Calculated properties

According to r2SCAN, a neutral N vacancy (V_N) in HfN (P6₃/mmc) (Hf-rich environment, 36 atoms per supercell) has a defect formation energy of -0.02 eV. According to SCAN+rVV10, a neutral Mo vacancy (V_Mo) (next to 6 Te) in TaMoSe₂Te₂ (P3m1) (36-atom supercell, referenced to the pure elements) (remark: doubtful: it includes the strain energy of another functional's geometry) has a defect formation energy of 3.67 eV. According to SevenNet-l3i5 (machine-learned potential), the (100) facet of TiTa (P4/nmm) (film thickness 8.2 Å) has a surface energy of 1.77 J/m². According to WC, the (001) facet of Nb₃Ga₂C (P4₁32) (film thickness 8.8 Å) has a calculated band gap of 0.00 eV. At the HSE06 level, the (101) surface of Co2Al3 (I4/mmm) (8.6 Å film) (remark: doubtful: it includes the strain energy of another functional's geometry) shows a surface energy of 2.24 J/m². At the MS-PBEl level, the (100) facet of ScTiN (Pnma) (film thickness 5.3 Å) (remark: doubtful: it includes the strain energy of another functional's geometry) shows a surface energy of 1.58 J/m². According to PBEsol, Co₂In₃ (P3̄m1) has an elastic constant C13 of 65.63 GPa, an elastic constant C33 of 233.2 GPa, an elastic constant C44 of 56.33 GPa, a largest spin moment on one atom of 0.385 μB, a Poisson's ratio (Hill average) of 0.294 and a longitudinal speed of sound in a polycrystal of 4.597 km/s. At the optB88-vdW level, the (11-20) surface of SrGa5 (P6/mmm) (11.4 Å film) shows a work function of 3.58 eV. At the r2SCAN level, an O-for-F substitution (O_F) (2-fold site) in AgBF₅ (P4/n) (with 10% oxygen) shows a density of states within about 0.4 eV of the Fermi level of 0.252 states/eV per atom. According to HSE06, the (100) facet of Ag₂GeSSe₂ (Cmc2₁) (film thickness 6.1 Å) has a surface energy of 0.11 J/m². At the HISS level, the (11-20) surface of BaNiCu2 (R-3m) (8.3 Å film) (remark: doubtful: it includes the strain energy of another functional's geometry) shows a surface energy of 0.82 J/m². According to PBEsol, La₅YBi₂Te₄ (C2) has a bulk modulus of 59 GPa. At the PBEsol level, an Al-for-Ga substitution (Al_Ga) in Zr₄ZnGa (I422) (1/4 substitution) shows a density of states within about 0.4 eV of the Fermi level of 0.964 states/eV per atom. At the HSE06 level, an Ir-for-Co substitution (Ir_Co) (next to 8 Si) in MoCo₃Si₅ (I4̄m2) (1/12 substitution) shows a density of states within about 0.4 eV of the Fermi level of 0.181 states/eV per atom. At the r2SCAN+SOC level, BaZnSe₂ (P4₂/m) (remark: doubtful) shows a hole mass (harmonic mean over directions) of 0.709 m_e. At the PBEsol level, the (100) surface of TiPt8 (I4/mmm) (16.6 Å film) shows a density of states within about 0.2 eV of the Fermi level of 1.040 states/eV per atom. According to N12, Li₂BaMnV₂O₈ (P3̄) has a largest spin moment on one atom of 4.360 μB. According to SevenNet-l3i5 (machine-learned potential), Rb₂HOCl (P2₁/m) has an energy of formation of -1.56 eV per atom. According to OFR2, a neutral Ca-on-Au antisite defect (Ca_Au) in Ca₃Mg₂Au₃ (P3̄1m) (48-atom supercell, referenced to the pure elements) (remark: doubtful: it includes the strain energy of another functional's geometry) has a defect formation energy of 2.39 eV. At the r2SCAN level, the (010) surface of MgLa2Pt2Al3 (Cm) (10.8 Å film) shows a density of states within about 0.2 eV of the Fermi level of 0.613 states/eV per atom. According to SevenNet-0 (machine-learned potential), ZrPdSn (P6₃/mmc) has a bulk modulus of 127 GPa. At the PBEsol level, SrCaPb₂Te₄ (P2/m) shows a volume of 33.8 Å³ per atom. At the HSE06 level, a Cl-for-O substitution (Cl_O) in Bi₃Se₃O (P6₃/m) (1/4 substitution) (remark: doubtful) shows a density of states within about 0.4 eV of the Fermi level of 0.254 states/eV per atom. According to LAK, Zr substituting for Ta (site 2 of 2) in K2BaTa3O9 (P-3m1) (1 in 6) (remark: doubtful: it includes the strain energy of another functional's geometry) has a substitution energy of -2.13 eV.